Simulation summary

Formula & Case & Functional & Remark & Ru–V pair migration energy along [-101] (Cu sites) [eV] & Ru–V pair migration energy along [1-21] (Cu sites) [eV] \\
\hline
Ru diffusion along the coincidence interface of Cu(111) with Ti-terminated TiN(111) & matched at 4:3 surface cells, rotated by 30°, TiN strained by -2.4% and -2.4% & DFT-PBEsol & the same calculation in r2SCAN missed its lab check; an idealized interface & 0.84 & 0.84 \\
interphase-boundary diffusion of Ru along the coincidence-matched Cu(111)/Ti(0001) interface & 4:3 coincidence cell, rotation angle 30°, Ti strained by -0.6% and -0.6% & RPBE & the same calculation in r2SCAN missed its lab check; an idealized interface; metastable, as the host can rebuild around the defect & 0.92 & 0.92 \\